Q: What does MACE-MPA-0 (machine-learned potential) give for the point defect N_O (site 1 of 2) in YbK2CsP2O8 [P-3m1] (1 in 16)?
A: The substitutional energy is 4.6 eV.

Task: estimate the r2SCAN meta-GGA result for the (100) surface of Sr2Ag2NiO2Se2 [I4/mmm] (7.9 Å film).
Answer: electronic density of states near the Fermi level (within about 0.2 eV) 0.171 states/eV per atom, spin polarization near EF 8.42 % and largest atomic spin magnetic moment 1.571 μB

Task: estimate the HSE06 hybrid DFT result for Mg2Cu3Si [P63/mmc].
Answer: electronic density of states near the Fermi level (within about 0.4 eV) 0.177 states/eV per atom

Q: What does HSE06 hybrid DFT give for the (100) surface of ZrMnGe2 [P4/nmm] (11.2 Å film) (remark: doubtful: it includes the strain energy of another functional's geometry)?
A: The γ_surf is 1.5 J m-2.

Q: What does BEEF-vdW give for ordered YSe0.25S0.75 [Cmmm]?
A: The cell volume per atom is 22 A^3/atom.

Task: estimate the r2SCAN meta-GGA result for the point defect Ni_Cu in beta-CuCNS [P63mc] (1 in 8).
Answer: substitutional energy 0.5 eV

Q: What does r2SCAN meta-GGA give for the point defect Ge_Ga in GaIn2P3 [Pmn21] (1 in 4)?
A: The cell length a is 4.122 Å, the b is 12.28 Å, the lattice parameter c is 5.693 Å, the average nearest-neighbor distance at the 4-coordinate dopant site is 2.423 Å and the volume change per atom is 0.860 %.

Q: What does DFT (PBEsol) give for the point defect As_S in Hg3CdSTe3 [Amm2] (1 in 4)?
A: The substitutional energy is 1.0 eV.

Task: estimate the r²SCAN+rVV10 result for Zn substituting for Al in YIrAl4Si2 [P4/mmm] (1 in 16) (remark: doubtful).
Answer: substitutional energy 0.4 eV

Q: What does vdW-DF2 give for the point defect Cl_Li^{0} in OsLiCl6 [C2/m] (32-atom cell)?
A: The total magnetization of the cell is 0.002 μB and the largest atomic spin magnetic moment is 1.827 μB.

Q: What does DFT (PBEsol) give for the point defect Pb_Na in NaBS2 [R-3c] (8.33% Pb)?
A: The calculated width of the largest electronic gap close to EF is 2.203 eV and the calculated E_gap (HOMO-LUMO) is 0.000 eV.

Q: What does HSE06 hybrid DFT give for Sc2MgGe2(101) [P4/mbm] (12.0 Å film) (remark: doubtful: it includes the strain energy of another functional's geometry)?
A: The γ_surf is 1.6 J m-2.